Simulation summary

At the DFT-PBEsol level, GaN<sub>6</sub>Sc<sub>2</sub>Zr<sub>3</sub> (C2/m, No. 12) shows an E<sub>form</sub> of -1.64 eV atom⁻¹.
At the DFT-r2SCAN level, VTiSiC3 (P3m1) (+1.2% shear strain between [11-20] and [1-100]) shows a N(E) within ~0.2 eV of E<sub>F</sub> of 0.398 states/eV per atom, a total energy per atom referenced to zero strain of 0.574 meV atom⁻¹ and a shear stress σ<sub>s</sub> of 1.331 GPa.
At the PET-OMat-S (machine-learned potential) level, Ge2Si (P3m1) (-0.75% biaxial strain in the (0001) plane) shows a volume per atom of 22.3 Å³ per atom.
According to DFT-r2SCAN, BaHIS (P6<sub>3</sub>mc, No. 186) has a lowest ω<sub>opt</sub>(Γ) (< 0 if imaginary) of 31.38 cm^-1, an average electronic part of the relative permittivity of 3.248, an orientationally averaged refractive index in the long-wavelength limit of 1.802 and a signed birefringence (n<sub>ε</sub> − n<sub>ω</sub>) of -0.042.
At the SOGGA level, Ag<sub>4</sub>CaP<sub>2</sub> (Cmmm, No. 65) (pressurized to 2.5 GPa) shows a N(E) within ~0.2 eV of E<sub>F</sub> of 0.239 states/eV per atom.
According to DFT-PBEsol, Ba<sub>4</sub>Cl<sub>5</sub>Sb (Immm, No. 71) (remark: doubtful) has a hole effective mass m<sub>h</sub>* harmonically averaged over directions of 0.553 m₀.
At the DFT (LDA) level, SiC2As4 (Pn-3m) shows a N(E) within ~0.4 eV of E<sub>F</sub> of 0.746 states/eV per atom.
According to rev-vdW-DF2, C<sub>4</sub>TiV<sub>3</sub> (Cmmm, No. 65) has a N(E) within ~0.2 eV of E<sub>F</sub> of 0.516 states/eV per atom.
According to MS0, AlGe<sub>2</sub>InLa (P3m1, No. 156) (in the unit cell of SrInAlGe<sub>2</sub>) has a N(E) within ~0.2 eV of E<sub>F</sub> of 0.441 states/eV per atom.
At the DFT-PBEsol level, GaRh<sub>6</sub>Sn (Cmmm, No. 65) shows a volume per atom of 14.2 Å³ per atom.
According to DFT-PBEsol, L12 Pd<sub>3</sub>Ti (Pm-3m, No. 221) (uniaxially strained by +3% along [111], zero transverse strain) has a total energy per atom referenced to zero strain of 14.13 meV atom⁻¹ and a uniaxial stress σ (positive in tension) of 9.999 GPa.
According to DFT-r2SCAN, ORa<sub>3</sub>S<sub>5</sub>Sr<sub>3</sub> (Cm, No. 8) has a volume per atom of 29.7 Å³ per atom.
At the PET-MAD-S 1.6+D3(BJ) (machine-learned potential) level, SrIn2O4 (Pnma) (-0.8% biaxial strain in the (001) plane) shows a total energy per atom referenced to zero strain of 1.361 meV atom⁻¹ and an average in-plane normal stress (+ tensile, − compressive) of -2.105 GPa.
At the HISS level, CNZr<sub>3</sub> (R-3, No. 148) shows a volume per atom of 14.7 Å³ per atom.
At the r²SCAN+SOC level, Au<sub>2</sub>Ca<sub>3</sub> (P-3m1, No. 164) shows an E<sub>form</sub> of -0.71 eV atom⁻¹.
At the DFT-r2SCAN level, Pt<sub>3</sub>S<sub>8</sub>W (P-3m1, No. 164) shows a N(E) within ~0.4 eV of E<sub>F</sub> of 0.132 states/eV per atom.